DFT results

compound  space group  system  method  result  experiment
CdO6Sn5  Pmm2  -  r2SCAN+D3(BJ)  lattice constant a 3.787 Å; lattice constant b 11.34 Å; lattice constant c 4.693 Å  -
SnPtS2Se2  Imm2  Cl substituting for S (next to 2 Pt and 1 Sn), 6.25% Cl  DFT (PBE)  lattice constant a 7.425 Å; lattice constant b 7.597 Å; lattice constant c 10.53 Å; mean distance from the doped site to its 3 nearest neighbours 2.666 Å; change in volume per atom 0.115 %  -
willemite-II Si3N4  I-43d  O substituting for N, 1 in 16  DFT (PBEsol)  lattice constant a 6.474 Å; mean distance from the doped site to its 3 nearest neighbours 1.821 Å; change in volume per atom 0.799 %  -
yttrium monoaluminate  R-3c  -  DFT (PBEsol)  lattice constant a 5.257 Å; lattice constant c 12.60 Å  -
Hf2Mo2C3  R3m  -  DFT (r2SCAN)  lattice constant a 3.143 Å; lattice constant c 30.63 Å  -
FGaP2Zr  Amm2  -  DFT (PBEsol)  lattice constant a 7.448 Å; lattice constant b 3.833 Å; lattice constant c 6.638 Å; density 4.239 g/cm³; mean distance to the nearest neighbour 2.336 Å; mean distance from Zr to its 6 nearest neighbours 2.623 Å  -
ordered PbS0.5Se0.5  R-3m  P-on-S substitution, doped with 25% phosphorus  DFT (PBEsol)  lattice constant a 4.214 Å; lattice constant c 20.73 Å; mean distance from the doped site to its 6 nearest neighbours 2.907 Å; change in volume per atom -1.481 %  -
ordered In0.625Sc0.375N  Cmm2  Zn-on-In substitution (site 3 of 4), doped with 20% zinc  DFT (PBEsol)  lattice constant a 6.871 Å; lattice constant b 6.891 Å; lattice constant c 9.831 Å; mean distance from the doped site to its 4 nearest neighbours 2.037 Å; change in volume per atom -3.026 %  -
calcite-type chromium orthoborate  -  Co-on-Cr substitution, substitution level 1/8  DFT (PBEsol)  lattice constant a 4.551 Å; lattice constant c 14.09 Å; mean distance from the doped site to its 6 nearest neighbours 1.939 Å; change in volume per atom -1.278 %  -
Al3Zn  Pm-3m  -  DFT (PBE)  lattice constant a 4.021 Å; density 3.738 g/cm³; mean distance to the nearest neighbour 2.843 Å; shortest distance between two atoms 2.843 Å  -
ordered Hf1.5Zr1.5CN  P1  -  DFT (LDA)  lattice constant a 3.233 Å; lattice constant b 5.619 Å; lattice constant c 7.992 Å  -
rock-salt scandium monoarsenide  Fm-3m  -  DFT (r2SCAN)  lattice constant a 5.483 Å  a = 5.487 Å (NaCl type)